Calculated properties

Formula; Symmetry; Case; Functional; Result; measured
Ag1 Cs1 Pt1; P6₃/mmc; -; r²SCAN; volume 32 Å³ per atom; -
lithium iodide (LiI); P6₃/mmc; -; r²SCAN; bulk modulus 21 GPa; LiI (Fm-3m): bulk modulus = 17.3 GPa (ultrasonic)
Co2 Fe1 Se4; C2/m; double counting: fixed, kelvin: 600; PBEsol+DMFT at 600 K with a fixed double counting, paramagnetic; "paramagnet's gap by DMFT 0.0 eV; paramagnet's largest lasting local moment along one axis by DMFT 2.3 μB; largest instantaneous local moment along one axis by DMFT 2.62 μB"; -
yttrium monosilicide (YSi); Fm-3m; -; PBE; volume 25 Å³ per atom; -